At the PBEsol level, a sheet of TaNbPdS6 shows a work function of 5.56 eV.
At the r2SCAN+D3(BJ)-ATM level, trigonal cerium lanthanum oxide (Ce2LaO3) (P-3m1, trigonal) shows a DOS within ~0.4 eV of EF of 1.009 states/eV per atom.
At the PBE level, a (010) film of calcium antimonide (CaSb2) (about 9 Å thick) shows a lattice constant a of 4.685 Å, a b-axis lattice constant of 8.879 Å, a mean nearest-neighbor separation of 3.009 Å and an out-of-plane distance between the outermost atoms of 6.622 Å.
According to PBEsol, K substituting for Ag (K_Ag) in orthorhombic silver gold fluoride (AgAuF4) (Fmmm, orthorhombic) (1 in 4) has a substitution energy of -4.20 eV.
At the PBE level, the (010) surface of ScTaO4 (C2/c) (10.8 Å film) shows a calculated min. direct gap of 3.725 eV.
According to PET-OMat-S (machine-learned potential), a rhombohedral Rh-Co compound RhCo(11-20) slab (R-3m, rhombohedral) (5.3 Å film) has a surface formation energy of 2.31 J/m².
At the PBEsol level, tetragonal Li8PNH2 (I-4, tetragonal) shows a bulk modulus K of 37 GPa.
At the r2SCAN level, a sheet of W3S5Te (remark: doubtful) shows an electron affinity (EA) of 3.27 eV.